Simulation summary

- wurtzite OZn (P6$_{3}$mc), (Ag$_{Zn}$ + Vac$_{O}$) complex, q = 0, S = 1/2, approximate Cs symmetry: DFT-HSE06 (remark: this charge is never the stable one) net spin on all the Ag atoms 0.19 electrons, net spin on all the O atoms 0.37 electrons, net spin on all the Zn atoms 0.43 electrons
- 4H-SiC (P63mc), Ag on Si's site, 4H polytype, charge -1, spin 1, on the hexagonal site of Si, about C3v symmetry: DFT-HSE06 net spin on all the Ag atoms 0.35 electrons, net spin on all the C atoms 1.52 electrons, net spin on all the Si atoms 0.13 electrons
- tetragonal O$_{3}$SrTi, point defect Ag$_{Ti}$, charge state -1, total spin 1, approximate point group C1: r²SCAN on HSE06 geometries (remark: some of the distortion may be the host's own) net spin on all the Ag atoms 0.82 electrons, net spin on all the O atoms 1.06 electrons, net spin on all the Sr atoms -0.02 electrons, net spin on all the Ti atoms 0.14 electrons